DFT results

1. Pr4CuS3 [I4/mmm]: r2SCAN shear modulus 41 GPa, Young's modulus 105 GPa
2. aluminum ruthenium oxide AlRu2O6 [P321], v_O^× defect, under oxygen-rich conditions: r2SCAN defect formation energy 3.77 eV
3. Rb2Cu2ZrS4 [C2/m]: r2SCAN electronic permittivity by r2SCAN 7.16
4. intermetallic Fe5Pt4 [I4/mmm]: r2SCAN shear modulus 64 GPa, Young's modulus 175 GPa
5. hafnium titanium silicide Hf2TiSi2 [P4/mbm]: PBEsol volume 16.8 Å³/atom
6. InAlP2 [P-4m2]: r2SCAN shear modulus 42 GPa, Young's modulus 107 GPa
7. scheelite-type potassium pertechnetate: r2SCAN+rVV10 energy of formation -1.88 eV/atom; vs experimental value: formation enthalpy = -1035.1 kJ/mol (298 K)
8. intermetallic Fe2Ni3 [I4/mmm]: r2SCAN bulk modulus 201 GPa
9. HgCdTe2 [I-42d]: r2SCAN+rVV10 net moment 0.00 μB/atom
10. hafnium tin carbide Hf4SnC3 [P6_3/mmc]: PBEsol energy of formation -0.94 eV/atom
11. Sn5SbTe4 [I4/mmm]: r2SCAN+rVV10 bulk modulus 48 GPa
12. magnesium cadmium tantalum nitride Mg15CdTa8N24 [P1]: r2SCANh calculated band gap with spin-orbit coupling 4.00 eV, density 5.90 g/cm³, energy above competing phases 65 meV/atom
13. LiMnSi2O6 [C2/c]: r2SCAN+U largest atomic moment 3.33 μB, magnetisation 0.00 T, lead of parallel spins over the best other order -1 meV per magnetic atom
14. NbGe2 [P6222], (11-21) surface: RPBE adsorption energy of N by RPBE -0.38 eV
15. Mn5Ga3 [Cmmm]: r2SCAN net moment 0.00 μB/atom
16. (0001) intermetallic Zr2Co17 surface [P6_3/mmc], slab: large: r2SCAN adsorption energy of O by r2SCAN -1.731 eV
17. Cd2P2Se6 [R-3], (0001) surface: DD-RSH-CAM, as a correction to r2SCAN+rVV10 electron affinity by DD-RSH-CAM 3.94 eV, ionisation energy by DD-RSH-CAM at the most stable face 6.43 eV
18. Fe3CaSi4O12 [C2]: r2SCAN+U energy of formation -2.70 eV/atom
19. Zr5N6 [P63/mcm]: r2SCAN bulk modulus 212 GPa
20. GaIn15Te8S16 [Cm]: HSEsol volume 30.7 Å³/atom
21. LiGeAsTe [Pca2_1]: r2SCAN bulk modulus 33 GPa
22. Sm2As4O9 [P-1], element: As: r2SCAN, with a core hole mean As 3d5/2 binding energy with a core hole 42.19 eV, range of the As 3d5/2 binding energies over the sites 0.30 eV
23. samarium gallium antimonide SmGaSb2 [C222_1]: r2SCAN (remark: 4f moments left out) net moment 0.00 μB/atom
24. HfTiInN [P-3m1], (10-10) surface: r2SCAN+rVV10 surface energy 1.75 J/m2
25. copper manganese aluminum oxide Cu8MnAl15O32 [C2/m]: r2SCANh (remark: the magnetic order is undecided) net moment 0.07 μB/atom
26. Y2MoO6 [C2/c], Mo vacancy: the study of a defect (r2SCAN, against HSE06's band edges) defect's formation energy in mid-gap, under the growth that favours it 6.37 eV
27. strontium zirconium oxide Sr4Zr3O10 [Pbca]: r2SCAN density 5.27 g/cm³, energy above competing phases 5 meV/atom, cohesive energy 6.61 eV/atom
28. HfSe3 (hafnium triselenide) [P2_1/m]: r2SCAN+rVV10 energy of a vacancy of Se in a face 0.38 eV
29. thallium manganese fluoride Tl2Mn3F8 [Cmmm], (0 1 0) slab: r2SCAN+U surface energy 0.42 J/m2
30. lanthanum iridium oxide La4IrO7 [C2/m]: r2SCAN shear modulus 53 GPa, Young's modulus 139 GPa
31. Ga2CuAsSe2 [Cm]: r2SCAN bulk modulus 68 GPa
32. Li2CuSb [F-43m]: r2SCAN+rVV10 volume 15.4 Å³/atom